Calculations on a Sn-for-In substitution (SnIn) (site 3 of 5) in In5N3P2 (No. 8) (substitution level 1/15) with r2SCAN+SOC yield a density of electronic states g(E) within roughly 0.4 eV on either side of the Fermi level of 0.070 states/eV per atom.

With HSE06, we obtain for the (11-20) face of gadolinium copper germanide GdCuGe (No. 194) (4.2 Å thick) a magnetic moment per atom of 2.33 μB/atom.

Calculations on the (11-20) face of α-Zr2N2S (3.6 Å thick) with PBEsol yield an E_surf of 1.60 J/m².

With PBEsol, we obtain for the (110) face of Co4PtNi intermetallic (No. 25) (6.2 Å thick) a magnetic moment per atom of 1.34 μB/atom.